Within DFT (r2SCAN), RbBa2OsO6 in P21/c, No. 14 is found to have an ωp of 0.58 eV, a r.m.s. Fermi speed of 1.10 ×10⁵ m/s, a ρ0λ product of 174 ×10⁻¹⁶ Ω m², a minimum plasma frequency of 0.54 eV, a Drude plasma energy (maximum over directions) of 0.62 eV and a resistivity–mean free path product along the best axis of 161 ×10⁻¹⁶ Ω m².

When CdS (phase not stated) is measured, the band gap is 2.5 eV (macroscopic crystal). When CdS (sphalerite, F-43m) is measured, the band gap is 2.42 eV (298 K). CdS in P63mc, No. 186 was studied in hybrid DFT (HSE06), where its calculated smallest direct band-gap energy Eg,dir equals 2.18 eV and its bandgap calculated with spin–orbit coupling (SOC) equals 2.17 eV.

CsHoSiS4 in P212121, No. 19 was studied in r²SCAN+rVV10, where its average Bader volume per Cs atom equals 38.0 Å^3, its average Bader volume per Ho atom equals 15.3 Å^3, its average Bader volume per Si atom equals 5.3 Å^3 and its average Bader volume per S atom equals 31.1 Å^3.

Cu2MgV2O8 in P21/c, No. 14 was studied in r²SCAN+U, where its ΔEf equals -2.0 eV/atom.